Calculated properties

r2SCAN predicts that Sr$_{2}$PdPt$_{4}$Ge$_{3}$ (No. 115) has a ρλ product along the least favorable axis of 26.6 ×10⁻¹⁶ Ω m².
r2SCAN gives Ba$_{2}$EuO$_{4}$ (No. 139) an average Bader volume of Ba of 25.5 Å³, an average Bader volume of Eu of 13.3 Å³ and an average Bader volume of O of 16.2 Å³.
r2SCAN gives CoInAl$_{4}$ (No. 51) a volume per atom of 16 A^3/atom.
r2SCAN predicts that Mg$_{2}$IrZn$_{2}$ (No. 15) has a plasma frequency of 4.23 eV, a v$_{F}$,rms of 5.37 ×10⁵ m/s, a figure of merit ρ$_{0λ}$ of 16.2 ×10⁻¹⁶ Ω m², an ω$_{p}$,min of 3.19 eV, a maximum plasma frequency of 4.73 eV and a resistivity–mean free path product along the best axis of 13.4 ×10⁻¹⁶ Ω m².